Calculated properties

DFT (PBEsol) gives the alpha-tantalum(001) surface (9.8 Å slab) a mean distance to the nearest neighbour of 2.769 Å, a distance between the film's outermost nuclei of 7.865 Å and a shortest distance between two atoms of 2.738 Å. r2SCAN meta-GGA gives the niobium diphosphide(100) surface in C2/m, #12 (3.9 Å slab) a mean distance to the nearest neighbour of 2.298 Å, a distance between the film's outermost nuclei of 2.027 Å and a shortest distance between two atoms of 2.010 Å. PBE+D3(BJ) predicts that a two-dimensional crystal of 3R-niobium disulfide (2-layer stack) has a mean distance to the nearest neighbour of 2.468 Å, a height between the outermost atoms of 9.075 Å and a mean spacing of the layers of 5.937 Å. PBE+D3(BJ) predicts that a two-dimensional crystal of BiSbTe$_{3}$ in C2/m, #12 (1 ML) has a mean distance to the nearest neighbour of 3.019 Å, a height between the outermost atoms of 7.498 Å, a lattice constant a of 4.282 Å and a lattice constant b of 7.429 Å. DFT (PBEsol) predicts that the CrHfN$_{3}$Ta(010) surface in Imm2, #44 (8.7 Å slab) has a mean distance to the nearest neighbour of 2.093 Å, a distance between the film's outermost nuclei of 7.031 Å and a shortest distance between two atoms of 2.046 Å. DFT (PBE) gives the (010) surface of SnSi3CGe3 in Cm (9.5 Å film) a mean distance to the nearest neighbour of 2.195 Å, a distance between the film's outermost nuclei of 8.652 Å and a shortest distance between two atoms of 1.792 Å. PBE+D3(BJ) gives a sheet of Pt3SSe5 in Cm (2 layers) a mean distance to the nearest neighbour of 2.478 Å, a height between the outermost atoms of 7.683 Å and a mean spacing of the layers of 4.971 Å. DFT-LDA gives the vanadium pentoxide(010) surface in Pmmn, #59 (17.4 Å slab) a mean distance to the nearest neighbour of 1.687 Å, a distance between the film's outermost nuclei of 15.92 Å and a shortest distance between two atoms of 1.587 Å. DFT-LDA predicts that the Mo$_{5}$Nb(010) surface in Cmmm, #65 (13.3 Å slab) has a mean distance to the nearest neighbour of 2.662 Å, a distance between the film's outermost nuclei of 10.99 Å and a shortest distance between two atoms of 2.633 Å. DFT (PBEsol) gives the As$_{3}$GaIn$_{2}$(11$\bar{2}$0) surface in P3m1, #156 (8.4 Å slab) a mean distance to the nearest neighbour of 2.534 Å, a distance between the film's outermost nuclei of 7.077 Å and a shortest distance between two atoms of 2.444 Å. DFT (PBEsol) gives the hcp zinc(0001) surface (16.2 Å slab) a mean distance to the nearest neighbour of 2.635 Å, a distance between the film's outermost nuclei of 13.95 Å and a shortest distance between two atoms of 2.635 Å. DFT (PBE) gives the Al$_{4}$Ni$_{3}$(001) surface in C2/m, #12 (9.1 Å slab) a mean distance to the nearest neighbour of 2.399 Å, a distance between the film's outermost nuclei of 7.494 Å and a shortest distance between two atoms of 2.360 Å. rVV10 predicts that a sheet of α-SnS in Pnma (3 layers) has a mean distance to the nearest neighbour of 2.658 Å, a height between the outermost atoms of 14.43 Å and a mean spacing of the layers of 5.757 Å. DFT (PBE) predicts that the tetragonal indium monotelluride(101) surface in I4/mcm, #140 (8.3 Å slab) has a mean distance to the nearest neighbour of 2.899 Å, a distance between the film's outermost nuclei of 6.535 Å and a shortest distance between two atoms of 2.679 Å. DFT (PBE) gives the MoN$_{2}$Zr(11$\bar{2}$0) surface in P$\bar{6}$m2, #187 (3.7 Å slab) a mean distance to the nearest neighbour of 2.043 Å, a distance between the film's outermost nuclei of 2.342 Å and a shortest distance between two atoms of 2.034 Å. DFT (PBE) gives the Al$_{2}$CoPt$_{2}$(010) surface in Imm2, #44 (3.7 Å slab) a mean distance to the nearest neighbour of 2.417 Å, a distance between the film's outermost nuclei of 2.989 Å and a shortest distance between two atoms of 2.354 Å. DFT (PBE) gives the AuGeSc(11$\bar{2}$0) surface in P6$_{3}$mc, #186 (8.7 Å slab) a mean distance to the nearest neighbour of 2.627 Å, a distance between the film's outermost nuclei of 6.993 Å and a shortest distance between two atoms of 2.570 Å. DFT (PBEsol) gives the Al$_{4}$Li$_{5}$(10$\bar{1}$0) surface in P$\bar{3}$m1, #164 (11.5 Å slab) a mean distance to the nearest neighbour of 2.686 Å, a distance between the film's outermost nuclei of 10.39 Å and a shortest distance between two atoms of 2.549 Å. DFT (PBE) predicts that the ordered PtGe$_{0.5}$Si$_{0.5}$(010) surface in P2$_{1}$/m, #11 (7.4 Å slab) has a mean distance to the nearest neighbour of 2.421 Å, a distance between the film's outermost nuclei of 5.928 Å and a shortest distance between two atoms of 2.374 Å. DFT (PBE) gives the GeSiW(001) surface in C2/m, #12 (6.1 Å slab) a mean distance to the nearest neighbour of 2.617 Å, a distance between the film's outermost nuclei of 4.950 Å and a shortest distance between two atoms of 2.597 Å. DFT (PBEsol) predicts that the SeTe$_{11}$(001) surface in C2, #5 (17.7 Å slab) has a mean distance to the nearest neighbour of 2.865 Å, a distance between the film's outermost nuclei of 15.82 Å and a shortest distance between two atoms of 2.650 Å. rev-vdW-DF2 predicts that a two-dimensional crystal of BiClNb in P3m1, #156 (4-layer stack) has a mean distance to the nearest neighbour of 2.708 Å, a height between the outermost atoms of 27.18 Å and a mean spacing of the layers of 7.687 Å. DFT (PBE) gives the (10-10) surface of 6H-ZnS in P63mc (7.8 Å film) a mean distance to the nearest neighbour of 2.238 Å, a distance between the film's outermost nuclei of 7.184 Å and a shortest distance between two atoms of 2.098 Å. DFT (PBEsol) predicts that the (010) surface of HfZrO4 in Pc (5.0 Å film) has a mean distance to the nearest neighbour of 1.999 Å, a distance between the film's outermost nuclei of 4.195 Å and a shortest distance between two atoms of 1.947 Å. DFT (PBEsol) predicts that the Bi$_{2}$Cu(101) surface in I4/mcm, #140 (11.0 Å slab) has a mean distance to the nearest neighbour of 2.729 Å, a distance between the film's outermost nuclei of 9.190 Å and a shortest distance between two atoms of 2.578 Å. DFT (PBEsol) predicts that the (001) surface of TaW2Mo in C2/c (6.8 Å film) has a mean distance to the nearest neighbour of 2.686 Å, a distance between the film's outermost nuclei of 4.585 Å and a shortest distance between two atoms of 2.661 Å. DFT (PBEsol) gives the Pb$_{2}$Se$_{2}$SnTe(100) surface in Immm, #71 (4.3 Å slab) a mean distance to the nearest neighbour of 2.829 Å, a distance between the film's outermost nuclei of 2.332 Å and a shortest distance between two atoms of 2.759 Å. DFT-LDA predicts that the O$_{6}$SnSr$_{2}$Ti(100) surface in I4/m, #87 (11.1 Å slab) has a mean distance to the nearest neighbour of 2.032 Å, a distance between the film's outermost nuclei of 10.49 Å and a shortest distance between two atoms of 1.751 Å. PBE+D3(BJ) gives a two-dimensional crystal of Bi$_{2}$SbScSe$_{2}$Te$_{4}$ in Pm, #6 (2-layer stack) a mean distance to the nearest neighbour of 2.892 Å, a height between the outermost atoms of 17.18 Å and a mean spacing of the layers of 9.924 Å. DFT (PBEsol) predicts that the ordered NbAs$_{0.5}$P$_{0.5}$(010) surface in Imm2, #44 (6.8 Å slab) has a mean distance to the nearest neighbour of 2.494 Å, a distance between the film's outermost nuclei of 5.556 Å and a shortest distance between two atoms of 2.450 Å. DFT (PBE) gives the NTiZr(100) surface in Pmn2$_{1}$, #31 (6.4 Å slab) a mean distance to the nearest neighbour of 2.045 Å, a distance between the film's outermost nuclei of 4.716 Å and a shortest distance between two atoms of 1.919 Å. DFT (PBEsol) gives the molybdenum monocarbide(10$\bar{1}$0) surface in P6$_{3}$/mmc, #194 (5.0 Å slab) a mean distance to the nearest neighbour of 2.089 Å, a distance between the film's outermost nuclei of 3.697 Å and a shortest distance between two atoms of 2.078 Å.